DFT results

hydroxylated (101) face of α-cristobalite SiO2 with 4.9 OH nm⁻² present as single silanols, band of the torsion of OH bonded to Si (one mode per cell) at the reacting site after the step O-H* + Hf(NEt2)4 → O-Hf(NEt2)3* + HNEt2, A_cell = 1.6 nm²
functional: r2SCAN+rVV10
remark: the product may have lower forms
fraction of the band's vibrational character from the assigned motion: 72 %